DFT results

Within HSE06 on r2SCAN+rVV10 geometries, zinc blende AlN with Ca on 25% of the cation sites and Hf on 25% of the cation sites (stress-free, one quasi-random Al24Ca12Hf12N48 cell) (remark: not checked against measurements) is found to have a valence band top measured from that of the wurtzite phase, using anion alignment of -0.05 eV and a shift of the conduction band minimum from its wurtzite-phase value, referenced to the anions of -0.40 eV. Within HSE06 on r2SCAN+rVV10 geometries, layered hexagonal Al0.83Sc0.17N (held flat) where O fills 6.25% of the anion sites and compensating vacancies fill 2.08% of the cation sites (stress-free, Al39Sc8N45O3 SQS supercell, one configuration) (remark: not checked against measurements) is found to have a valence band top measured from that of the wurtzite phase, using anion alignment of 0.96 eV and a shift of the conduction band minimum from its wurtzite-phase value, referenced to the anions of -0.21 eV. sphalerite-structure GaN:Lu (25 at.% of cations) (stress-free, Ga36Lu12N48 SQS supercell, one configuration) was studied in HSE06 on r2SCAN+rVV10 geometries (remark: not checked against measurements), where its valence band top measured from that of the wurtzite phase, using anion alignment equals -0.12 eV and its shift of the conduction band minimum from its wurtzite-phase value, referenced to the anions equals -0.17 eV. Within HSE06 on r2SCAN+rVV10 geometries, layered hexagonal AlN alloyed with Lu (4.17% of the cation sublattice), flat layers imposed (stress-free, Al46Lu2N48 SQS supercell, one configuration) (remark: not checked against measurements) is found to have a valence band top measured from that of the wurtzite phase, using anion alignment of 1.25 eV and a shift of the conduction band minimum from its wurtzite-phase value, referenced to the anions of 0.28 eV. Within HSE06 on r2SCAN+rVV10 geometries, B1-phase Al0.67Sc0.33N with Y occupying 2.08% of cation sites (stress-free, Al31Sc16YN48 SQS supercell, one configuration) (remark: not checked against measurements) is found to have a valence band top measured from that of the wurtzite phase, using anion alignment of 1.19 eV and a shift of the conduction band minimum from its wurtzite-phase value, referenced to the anions of -1.05 eV. rock salt AlN with B on 16.7% of the cation sites (stress-free, one quasi-random Al40B8N48 cell) was studied in HSE06 on r2SCAN+rVV10 geometries (remark: not checked against measurements), where its valence band top measured from that of the wurtzite phase, using anion alignment equals 0.60 eV and its shift of the conduction band minimum from its wurtzite-phase value, referenced to the anions equals -0.60 eV. B1-phase AlN with Cr occupying 4.17% of cation sites (stress-free, Al46Cr2N48 SQS supercell, one configuration) was studied in HSE06 on r2SCAN+rVV10 geometries (remark: not checked against measurements), where its valence band top measured from that of the wurtzite phase, using anion alignment equals -0.82 eV and its shift of the conduction band minimum from its wurtzite-phase value, referenced to the anions equals 1.41 eV. layered hexagonal (held flat) GaN with Lu on 8.33% of the cation sites (stress-free, one quasi-random Ga44Lu4N48 cell) was studied in HSE06 on r2SCAN+rVV10 geometries (remark: not checked against measurements), where its valence band top measured from that of the wurtzite phase, using anion alignment equals 0.64 eV and its shift of the conduction band minimum from its wurtzite-phase value, referenced to the anions equals -0.02 eV. Within HSE06 on r2SCAN+rVV10 geometries, Zr-doped zinc-blende AlN (18.8% of cation sites) with 6.25% compensating cation vacancies (stress-free, Al36Zr9N48 SQS supercell, one configuration) (remark: not checked against measurements) is found to have a valence band top measured from that of the wurtzite phase, using anion alignment of 0.23 eV and a shift of the conduction band minimum from its wurtzite-phase value, referenced to the anions of -0.83 eV. Within HSE06 on r2SCAN+rVV10 geometries, sphalerite-structure Ga0.75Sc0.25N:Al (50 at.% of cations) (stress-free, Al24Sc12Ga12N48 SQS supercell, one configuration) (remark: not checked against measurements) is found to have a valence band top measured from that of the wurtzite phase, using anion alignment of -0.14 eV and a shift of the conduction band minimum from its wurtzite-phase value, referenced to the anions of -0.61 eV. Ca/Ti co-doped rocksalt GaN with 25% Ca and 25% Ti on the cation sites (stress-free, Ga24Ca12Ti12N48 SQS supercell, one configuration) was studied in HSE06 on r2SCAN+rVV10 geometries (remark: not checked against measurements), where its valence band top measured from that of the wurtzite phase, using anion alignment equals -0.06 eV and its shift of the conduction band minimum from its wurtzite-phase value, referenced to the anions equals -0.07 eV. Li/Nb co-doped rocksalt GaN with 8.33% Li and 8.33% Nb on the cation sites (stress-free, Ga40Li4Nb4N48 SQS supercell, one configuration) was studied in HSE06 on r2SCAN+rVV10 geometries (remark: not checked against measurements), where its valence band top measured from that of the wurtzite phase, using anion alignment equals -0.39 eV and its shift of the conduction band minimum from its wurtzite-phase value, referenced to the anions equals 0.37 eV. Within HSE06 on r2SCAN+rVV10 geometries, rock salt Al0.75Sc0.25N with In on 4.17% of the cation sites (stress-free, one quasi-random Al34Sc12In2N48 cell) (remark: not checked against measurements) is found to have a valence band top measured from that of the wurtzite phase, using anion alignment of 0.99 eV and a shift of the conduction band minimum from its wurtzite-phase value, referenced to the anions of -0.67 eV. Within HSE06 on r2SCAN+rVV10 geometries, sphalerite-structure Al0.75Sc0.25N:La (12.5 at.% of cations) (stress-free, Al30Sc12La6N48 SQS supercell, one configuration) (remark: not checked against measurements) is found to have a valence band top measured from that of the wurtzite phase, using anion alignment of -0.16 eV and a shift of the conduction band minimum from its wurtzite-phase value, referenced to the anions of -0.34 eV. cubic (zinc blende) Al0.67Sc0.33N with 6.25 cation% substitutional Zn and compensating N vacancies (2.08% of N sites) (stress-free, Al29Sc16Zn3N47 SQS supercell, one configuration) was studied in HSE06 on r2SCAN+rVV10 geometries (remark: not checked against measurements), where its valence band top measured from that of the wurtzite phase, using anion alignment equals -0.02 eV and its shift of the conduction band minimum from its wurtzite-phase value, referenced to the anions equals -1.01 eV. Within HSE06 on r2SCAN+rVV10 geometries, zinc blende Al0.67Sc0.33N with La on 2.08% of the cation sites (stress-free, one quasi-random Al31Sc16LaN48 cell) (remark: not checked against measurements) is found to have a valence band top measured from that of the wurtzite phase, using anion alignment of 0.31 eV and a shift of the conduction band minimum from its wurtzite-phase value, referenced to the anions of -0.54 eV.